Ge(001)-(2×1) with all other surface sites capped by Cl, reaction SiH3CH3(g) → SiH2CH3* + H* (dissociative adsorption) at the two atoms of one dimer (bare Ge and bare Ge), slab model with a 2.56 nm² lateral cell / r2SCAN+rVV10 / transition-state interatomic distance of the Si–Ge bond made in the reaction: 2.85 Å / transition-state interatomic distance of the H–Ge bond made in the reaction: 1.62 Å / R(Si-H) in the transition-state geometry, bond broken: 1.91 Å / lower bound on ν_imag at the transition state: 267 cm^-1
H-terminated Si(001)-(2×1), reaction Si3H8(g) + H* → Si2H5* + SiH4(g) (exchange with a surface group; the molecule's Si atom gives one of its own H atoms to the leaving group, and takes the surface's) at a surface Ge atom next to Ge, slab model with a 2.36 nm² lateral cell / r2SCAN+rVV10 / transition-state interatomic distance of the Si–Ge bond made in the reaction: 3.45 Å / distance between Si and H at the transition state, the shorter of two bonds the reaction forms: 1.62 Å / TS bond distance Si-H, longer of the two bonds formed in the reaction: 2.09 Å / d(Si–Si) at the TS (bond cleaved): 2.84 Å / R(Si-H) in the transition-state geometry, bond broken: 1.67 Å / R(Ge-H) in the transition-state geometry, bond broken: 1.58 Å